Calculated properties

## rhombohedral Sc7CBr12 (space group R3, No. 146), Cl dopant on a Br site (site 3 of 4), 1/24 substitution
r²SCAN results
electronic DOS in a window of about ±0.4 eV centered on the Fermi energy: 0.387 states/eV per atom

## tetragonal Al5CoNi (space group P4/mmm, No. 123)
GGA-PBEsol results
electronic DOS in a window of about ±0.4 eV centered on the Fermi energy: 0.351 states/eV per atom

## IrNiCu2Al4 (space group Cmm2), Co substituting for Ir, 1 in 4
r²SCAN results
electronic DOS in a window of about ±0.4 eV centered on the Fermi energy: 0.279 states/eV per atom

## orthorhombic WNb2TaP4 (space group Pmm2, No. 25)
HSE results
electronic DOS in a window of about ±0.4 eV centered on the Fermi energy: 0.275 states/eV per atom

## tetragonal Al (space group I4/mmm, No. 139)
GGA-PBEsol results
electronic DOS in a window of about ±0.4 eV centered on the Fermi energy: 0.402 states/eV per atom

## trigonal Cu6Ni6Co23Fe (space group P31m, No. 157)
GGA-PBEsol results
electronic DOS in a window of about ±0.4 eV centered on the Fermi energy: 0.943 states/eV per atom
spin polarisation in the vicinity of the Fermi level: -53.51 %
largest single-site spin moment (m_max): 2.424 Bohr magnetons

## orthorhombic BiAg3Au4 (space group Pmma, No. 51), neutral Au on the Ag site (site 3 of 3), cell size N_atoms = 32
SCAN+rVV10 results
remark: doubtful
electronic DOS in a window of about ±0.4 eV centered on the Fermi energy: 0.261 states/eV per atom

## fluorite-type In2Au, Hg dopant on an In site, 1/16 substitution
HSE results
electronic DOS in a window of about ±0.4 eV centered on the Fermi energy: 0.288 states/eV per atom